DFT results

nickel monosilicide (Pnma), Fe impurity, Δμi ≤ 0 and vacancy E_f ≥ 0 as the only bounds on the rich limits, no limits from other compounds; PBEsol on r2SCAN geometries (remark: the same calculation in r2SCAN missed its lab check; this route is in doubt); Q (V_Ni mechanism, equilibrium, Ni-rich, from the most stable site) 4.74 eV; equilibrium activation energy Q for diffusion via Ni vacancies in the Si-rich limit, measured from its lowest-energy site 3.56 eV
amorphous InGaZnO_x (In/Ga/Zn molar ratio 1/3/2), O atom (neighbours Ga at 1.86 Å (which has 4 O), Zn at 1.97 Å (4 O), In at 2.14 Å (5 O); 2.59 Å from the defect) at an O vacancy holding two H (charge 0; as two H on metals; the missing O was bonded to 1 In, 1 Ga and 2 Zn; nearest metals Zn at 1.7 Å, Ga at 1.9 Å, Zn at 2.3 Å, In at 2.4 Å and Zn at 3.5 Å); r2SCAN ΔSCF (remark: not checked against measurements; a learned potential made the glass); O 1s core-level binding energy shift relative to the O average in the defect-free film -0.09 eV